Computed values

Within scalar-relativistic LDA, the Tc–In pair (neutral atoms, isolated) (lowest state found, impact parameter b = 0, vs. E_cm) (remark: not checked against measurements) is found to have a r_min(E = 1000 eV) of 0.699 Å and a r_min(E = 3000 eV) of 0.501 Å.
Within CCSD(T)//ωB97X-D3(BJ), the gas-phase dissociative ionization e⁻ + Mo(dmae) → Mo⁺ + dmae + 2 e⁻ (dmae: 2-dimethylaminoethoxo) (remark: not checked against measurements) is found to have a thermodynamic threshold (T = 0 K) of 10.53 eV.